DFT-LDA predicts that a freestanding sheet of Li2HfCl6 (lithium hafnium chloride) (R-3) (2L) has an ionization potential (IP) of 8.55 eV. r2SCAN+D3(BJ) gives monoclinic hafnia(110) surface (10.8 Å thick) an ionization potential (IP) of 6.11 eV. rMS-RPBEl gives MgBiS2Br(100) surface (C2/m) (6.3 Å thick) an ionization potential (IP) of 5.30 eV. r2SCAN meta-GGA gives Sr3RuC4(010) surface (C2/m) (3.7 Å thick) an ionization potential (IP) of 2.03 eV.